Computed values

WC predicts that BaMgSe2 [P4/mmm] (remark: doubtful: it includes the strain energy of another functional's geometry) has an E_mix (ref. MgSe and BaSe, both Fm-3m) of 293.1 meV per atom.